First-principles data

When Mn substituting for Pt in PtN2 (space group Pa-3) (6.25% Mn) is calculated with PBEsol, the computed largest eigenvalue gap in the neighborhood of the Fermi level is 0.332 eV and the computed E_LUMO − E_HOMO is 0.332 eV.